Calculated properties

HfSn<sub>2</sub>S<sub>5</sub>Se in No. 8 by r²SCAN+D3(BJ) -> conduction-band effective mass 0.82 mₑ